Calculated properties

1. NdNbO4 [C2/c]: r2SCAN meta-GGA rigidity modulus 49 GPa, Young's modulus 130 GPa
2. Ti3Ta2V4WO20 [Cmmm]: r²SCAN+U total magnetic moment per atom 0.0 Bohr magnetons per atom